Simulation summary

[HSE06 at r2SCAN's lattice] hafnium zirconate [Pc, no. 7], C(O)-Y(Zr) pair, orthorhombic (polar), (001) planes occupied alternately by Hf and Zr, defect charge -1, O site with CN = 4, C1 local symmetry: d(C–O) at the defect = 1.562 Å